Formula & Space group & Method & Result \\
\hline
Y4Cu2S & C2/m & r²SCAN & elastic tensor component C$_{44}$ 26.5 GPa; elastic tensor component C$_{55}$ 30.3 GPa; elastic tensor component C$_{66}$ 44.7 GPa; elastic tensor component C$_{15}$ -3.1 GPa; elastic tensor component C$_{25}$ -1.3 GPa; elastic tensor component C$_{35}$ 8.8 GPa \\
monoclinic AgCu$_2$Br$_6$ & C2/c & r2SCAN+U+rVV10 & net magnetization 0.1 Bohr magnetons per atom \\
orthorhombic HfWSi & Pnma & r²SCAN & enthalpy of formation -0.7 eV atom⁻¹ \\
orthorhombic BaCoCm$_2$O$_5$ & Immm & r2SCAN+U & atomic volume 15 Å³ per atom \\
monoclinic BaAu$_2$(SO$_4$)$_4$ & C2/m & GW (G0W0@r2SCAN) & calculated minimum direct energy gap 4.70 eV; VBM quasiparticle weight Z 0.76; renormalisation factor Z at the conduction-band minimum 0.77; calculated band gap with SOC 4.74 eV; calculated SOC-corrected minimum direct gap 4.76 eV \\
TiNb4Tc5 & P4/mmm & r²SCAN & nearest-neighbour Nb–Tc distance 2.71 Å; nearest-neighbour Ti–Tc distance 2.72 Å \\
trigonal RaInIO$_6$ & P312 & r²SCAN & atomic volume 17 Å³ per atom \\
tetragonal Ti$_2$Ag$_3$ & P4/nmm & r²SCAN & lightness in the CIE L*a*b* color space 78; CIE 1976 a* coordinate 1; CIELAB yellow-blue coordinate b* 8; colour coordinate C* (CIELAB) 8 \\